Q: What does r2SCAN give for an O atom (neighbours Zn at 1.95 Å (which has 4 O), Zn at 1.96 Å (5 O), In at 2.14 Å (4 O), In at 2.62 Å (6 O); 2.73 Å from the defect) at interstitial H (charge -1; as H on metal; nearest metals In at 1.8 Å, Zn at 2.3 Å, Zn at 2.6 Å, Zn at 2.7 Å and In at 3.2 Å) in amorphous ternary oxide containing indium and zinc in a mole ratio of 1 to 1 (remark: not checked against measurements; a learned potential made the glass; usually not the lowest form at this charge; without the cell's charged background, about 0.2 eV higher per unit of positive charge; with the core hole its sign may differ)?
A: The initial-state O 1s binding-energy shift (relative to its element's mean in the defect-free film) is -0.32 eV and the initial-state O 1s binding-energy shift (relative to the same atom without the defect) is -0.70 eV.